{"compound": "nickel monoaluminide", "space_group": "Pm-3m", "system": "Br at an interstitial site (Br_i), lowest-energy site, Br coordinated by 4 Ni and 4 Al", "method": "r²SCAN", "shortest bromine-nickel distance [Å]": 2.18, "shortest bromine-aluminum distance [Å]": 2.22, "d(Br–nearest ideal Al site) [Å]": 1.52}